Calculated properties

Q: What does DFT-HSE06 give for ZnFeSnO4 (space group P4122)?
A: The computed Eg (direct) is 1.49 eV and the computed band-gap energy (incl. SOC) is 1.35 eV.